According to r2SCAN meta-GGA, the (100) facet of Rh2Si in Pnma, orthorhombic (t_film = 10.7 Å) has an E_vac − E_F of 4.4 eV.

At the HSE06 hybrid DFT level, the (10-10) facet of EuHgPb in P63mc, hexagonal (t_film = 12.9 Å) shows an E_vac − E_F of 4.2 eV.

At the GGA-PBEsol level, the (001) facet of Pt5Ge2 in C2/c, monoclinic (t_film = 11.1 Å) shows an E_vac − E_F of 4.9 eV.

At the optB88-vdW level, the (100) surface of Au5Cu4Ga2 in C2/m (8.5 Å film) shows an E_vac − E_F of 4.7 eV.